First-principles data

| compound | symmetry | case | functional | remark | specific surface energy [J m⁻²] |
|---|---|---|---|---|---|
| orthorhombic Ba2CaS3(001) surface | Immm | 13.0 Å film | DFT (LDA) | doubtful: it includes the strain energy of another functional's geometry | 0.85 |
| tetragonal YbPb(110) surface | P4/mmm | 5.0 Å film | DFT-r2SCAN | - | 0.62 |
| orthorhombic Fe2HfSi2(010) surface | Pbcm | 13.9 Å film | vdW-DF-C09 | doubtful: it includes the strain energy of another functional's geometry | 2.85 |
| orthorhombic Sc3Mn2PdGe3(010) surface | Amm2 | 11.3 Å film | DFT-PBEsol | not the ground state | 2.06 |
| NaHClBr | Cm | (010) surface, 4.4 Å film | DFT-PBEsol | - | 0.11 |
| Ca4La | R-3m | (11-20) surface, 7.6 Å film | DFT-PBEsol | - | 0.63 |
| cubic MgRh4Se8(001) surface | F-43m | 10.4 Å film | DFT-PBEsol | - | 0.43 |
| Ti2V2CN3 | R-3m | (11-20) surface, 4.4 Å film | DFT-PBEsol | - | 2.97 |
| L12 Pt3Sn | Pm-3m | (311) surface, 4.8 Å film | PET-MAD-S 1.6 (machine-learned potential) | - | 1.52 |
| tetragonal VAgAl2(110) surface | P4/mmm | 9.7 Å film | vdW-DF-C09 | doubtful: it includes the strain energy of another functional's geometry | 1.81 |
| tetragonal SrHfPt(100) surface | P4/nmm | 7.0 Å film | SevenNet-0 (machine-learned potential) | - | 0.74 |
| cubic ZrAl3(111) surface | - | 11.8 Å film | EAM (force field) | - | 0.99 |
| tetragonal CaZrV2O8(100) surface | I-4m2 | 3.5 Å film | r2SCAN+D3(BJ)-ATM | - | 0.80 |
| tetragonal Mg4AgCu(100) surface | I422 | 6.5 Å film | DFT (LDA) | doubtful: it includes the strain energy of another functional's geometry | 1.09 |
| tetragonal ordered Hf0.4Zr0.6N(110) surface | I4/mmm | 9.1 Å film | HISS | doubtful: it includes the strain energy of another functional's geometry | 1.74 |
| RhAg8 | I4/mmm | (100) surface, 8.5 Å film | vdW-DF2 | doubtful: it includes the strain energy of another functional's geometry | 0.63 |
| MgSc5Pt4 | P4/mmm | (101) surface, 9.8 Å film | HSE12s | doubtful: it includes the strain energy of another functional's geometry | 1.63 |
| tetragonal SrGaAlSe4(100) surface | P4/nbm | 15.3 Å film | DFT-PBEsol | - | 0.26 |
| orthorhombic Ca3VN3(001) surface | Cmcm | 5.0 Å film | DFT-PBEsol | - | 0.84 |
| trigonal MnFe2Ni(11-20) surface | P3m1 | 7.3 Å film | MS0 | doubtful: it includes the strain energy of another functional's geometry | 1.72 |
| orthorhombic MoCoP(100) surface | Pnma | 5.7 Å film | DFT-PBEsol | - | 3.23 |
| monoclinic Sc5GeTe5(100) surface | C2/m | 6.0 Å film | DFT-PBEsol | - | 1.08 |
| monoclinic TiNiCu2(010) surface | P2_1/m | 7.5 Å film | SevenNet-0 (machine-learned potential) | - | 1.45 |
| cubic Nb3Rh(110) surface | Fm-3m | 9.0 Å film | DFT-PBEsol | - | 2.47 |